DFT results

formula, space group, method, result
orthorhombic Sr₂Pd₄Ga₃, "Cmce, No. 64", r2SCAN, 4d orbital population per Pd atom (occupied states) 9.4; occupied Pd 4d band center relative to the Fermi level -3.26 eV; 4s orbital population per Ga atom (occupied states) 1.3; occupied Ga 4s band center relative to the Fermi level -6.53 eV; 4p orbital population per Ga atom (occupied states) 2.3; occupied Ga 4p band center relative to the Fermi level -2.81 eV
tetragonal MgPd₂In₂, "P4/mbm, No. 127", r2SCAN, 4d orbital population per Pd atom (occupied states) 9.4; occupied Pd 4d band center relative to the Fermi level -3.55 eV; 5s orbital population per In atom (occupied states) 1.1; occupied In 5s band center relative to the Fermi level -6.41 eV; 5p orbital population per In atom (occupied states) 2.4; occupied In 5p band center relative to the Fermi level -3.34 eV
triclinic C₁₃H₁₄CuN₄O₂S, "P1̄, No. 2", r2SCAN+rVV10, 2p orbital population per N atom (occupied states) 3.4; band center ε_2p − E_VBM of occupied N states -5.38 eV; 1s orbital population per H atom (occupied states) 0.6; band center ε_1s − E_VBM of occupied H states -6.05 eV; 3p orbital population per S atom (occupied states) 4.5; band center ε_3p − E_VBM of occupied S states -2.40 eV
MnP4O11, P21/c, r2SCAN+U, 3d orbital population per Mn atom (occupied states) 5.1; band center ε_3d − E_VBM of occupied Mn states -1.34 eV; 3p orbital population per P atom (occupied states) 1.1; band center ε_3p − E_VBM of occupied P states -7.05 eV; 2p orbital population per O atom (occupied states) 4.8; band center ε_2p − E_VBM of occupied O states -4.47 eV